DFT results

r2SCAN+U predicts that SrNiSi2O6 [C2/c] has an elastic constant (C46) of -9.0 GPa. DFT (r2SCAN) gives DyRhGe [Pnma, no. 62] an elastic constant (C44) of 77.2 GPa, an elastic constant (C55) of 56.6 GPa and an elastic constant (C66) of 67.6 GPa. DFT (r2SCAN) gives CuAg4Ga7 [P-3m1, no. 164] (remark: elastically unstable) an elastic constant (C11) of 81.6 GPa, an elastic constant (C12) of 97.6 GPa, an elastic constant (C13) of 65.2 GPa, an elastic constant (C33) of 159 GPa, an elastic constant (C44) of 24.8 GPa and an elastic constant (C14) of -9.5 GPa. r2SCAN+rVV10 predicts that Sr8Bi5As [I-4, no. 82] has an elastic constant (C16) of -3.6 GPa.